Task: estimate the DD-r2SCAN result for Tc on Al's site in alpha-Al2O3 in R-3c (in its lowest form at each charge) (remark: not checked against measurements).
Answer: donor level (+1/0) above E_v 5.04 eV, pressure coefficient of ε(+1/0) − E_V 5 meV/GPa and pressure dependence of the (+1/0) level depth below E_C, d(E_C − E_T)/dP 46 meV/GPa